Simulation summary

clean Cu(111), reaction C8H17S* → C8H17* + S* at a full inhibitor layer of 1-octanethiol (bound by OctSH → C8H17S* + ½ H2; 6.1 per nm²), surface cell area 1.48 nm²
functional: RPBE//r2SCAN+rVV10
remark: r2SCAN+rVV10 missed its lab check on layers' densities and losses; the products may lie far above their lowest places
reaction energy with products adsorbed: 1.45 eV

dissociation of adsorbed C2H5 into adsorbed CH3CH and H on Ni/Si-terminated NiSi(010) (b < a < c setting)
functional: r2SCAN+rVV10//rev-vdW-DF2
remark: not checked against measurements
ΔE_rxn (species adsorbed separately): -0.16 eV

reaction Co(Cp)* → Co(cyclo[CCHCHCHCH])* + H* on Al/Co-terminated CoAl(110)
functional: rev-vdW-DF2
remark: this method puts whole depositions too far uphill
ΔE_rxn (species adsorbed separately): 0.32 eV

dissociation of adsorbed AlH(CH3)F into adsorbed Al(CH3)F and an adsorbed H atom on Al-terminated γ-TiAl(110)
functional: r2SCAN+rVV10//rev-vdW-DF2
remark: this method puts whole depositions too far uphill; the slab's lower magnetic state isn't used
ΔE_rxn (species adsorbed separately): -0.52 eV

conversion of adsorbed RhF6 and adsorbed AlI3 into adsorbed RhF5 and adsorbed AlFI3 on Al/Rh-terminated RhAl(110)
functional: r2SCAN+rVV10//rev-vdW-DF2
remark: this method puts whole depositions too far uphill; an adsorbate has partly split
ΔE_rxn (species adsorbed separately): -4.78 eV

the reaction cyclo[CH(SiH2)CHCHCHCH]* → cyclo[CH(SiH)CHCHCHCH]* + H* on Co/Si-terminated CoSi2(110)
functional: r2SCAN+rVV10//rev-vdW-DF2
remark: not checked against measurements
ΔE_rxn (species adsorbed separately): -0.10 eV

the reaction cyclo[CH(SiI2)CHCHCHCH]* → cyclo[CH(SiI)CHCHCHCH]* + I* on Ru/Si-terminated CsCl-type RuSi(110)
functional: optB88-vdW//rev-vdW-DF2
remark: not checked against measurements
ΔE_rxn (species adsorbed separately): -0.26 eV

H-passivated Si0.75Ge0.25(001) with a 2×1 reconstruction, reaction H* + H* → H2(g) (recombinative desorption) at the two atoms of one dimer (Si-H and Si-H), 2.41 nm² supercell
functional: ωB97M-V//r2SCAN+rVV10
remark: not checked against measurements; one random arrangement of the alloy
ΔE to the non-interacting products (reaction energy): 2.35 eV
surface reaction energy excluding product desorption: 2.27 eV
desorption energy E_des (gaseous product): 0.08 eV

amorphous TiO2 with 4.1 OH per nm², reaction [C4H9S]* + MoCl5 → Cl* + [C4H9S]MoCl4 at a full inhibitor layer of butanethiol (bound by BuSH + OH* → C4H9S* + H2O; 2.7 per nm²), less one molecule per cell,, 1.46 nm² cell
functional: r2SCAN+rVV10
remark: not checked against measurements; in the adsorbed product the ligand only bridges to the surface; one patch of a glass that a learned potential made
E(adsorbed products) − E(separated reactants): -1.45 eV

clean Ru(0001), reaction HfCp(NMe2)3 → Hf(C5H5)(NMe2)2* + NMe2* (HfCp(NMe2)3 = (cyclopentadienyl)tris(dimethylamido)hafnium) at a full inhibitor layer of benzaldehyde (bound by benzaldehyde → C7H5O* + ½ H2; 2.5 per nm²), surface cell area 1.57 nm²
functional: r2SCAN+rVV10
remark: not checked against measurements; the inhibitors move aside, over an unknown barrier
E(adsorbed products) − E(separated reactants): 1.54 eV

bare a-InGaZnO4, reaction H2 → H* + H* (dissociative adsorption), cell area 1.16 nm²
functional: HSE06-D3(BJ)//r2SCAN+rVV10
remark: not checked against measurements; a product with both H on O may be much lower; one patch of a glass that a learned potential made
E(product) − E(separated reactants): -0.65 eV

surface reaction CH3CC(ads) → CH2CC(ads) + H(ads) on ScSi(010) with mixed Sc/Si termination (c < a < b)
functional: rev-vdW-DF2
remark: not checked against measurements
ΔE_rxn (species adsorbed separately): -0.18 eV